First-principles data

| crystal | system | functional | remark | ⁶⁷Zn quadrupole coupling constant (C_Q) [MHz] |
|---|---|---|---|---|
| amorphous gallium-zinc oxide (1:5 Ga:Zn) | Zn atom (bonded to 4 O at 1.89 to 2.01 Å), quenched sample no. 3, free of defects | r²SCAN with semicore states | such values missed their lab check; a learned potential made the glass | -21.6 |
| amorphous indium-zinc oxide (1:5 In:Zn) | Zn atom (bonded to 4 O; 3.51 Å from the defect) at an O vacancy (charge 0; the missing O was bonded to 1 In and 3 Zn; nearest metals Zn at 1.5 Å, Zn at 2.0 Å, Zn at 2.4 Å, In at 2.5 Å and Zn at 3.1 Å) | HSE06 on r²SCAN geometries | such values missed their lab check; a learned potential made the glass | -9.5 |
| amorphous indium-zinc oxide (1:2 In:Zn) | Zn atom (bonded to 4 O; 3.60 Å from the defect) at an O vacancy with one H 2.9 Å away (charge -1; as H on metal; the missing O was bonded to 1 In and 3 Zn; the metals nearest to the vacant site are Zn at 1.5 Å, Zn at 1.6 Å, Zn at 1.9 Å, In at 2.7 Å and In at 2.9 Å) | HSE06 on r²SCAN geometries | such values missed their lab check; a learned potential made the glass; metals trap two of the electrons, and in HSE06 such forms are almost never as stable as charge +1 | 13.8 |
| amorphous gallium-zinc oxide (2:1 Ga:Zn) | Zn atom (bonded to 4 O; 3.96 Å from the defect) at an O vacancy holding two H (charge +2; as one H on metal and a hydroxyl; the missing O was bonded to 2 Ga and 1 Zn; nearest metals Ga at 1.8 Å, Ga at 1.9 Å, Zn at 3.2 Å, Ga at 3.4 Å and Ga at 3.5 Å) | LAK on r²SCAN geometries | such values missed their lab check; a learned potential made the glass | -15.8 |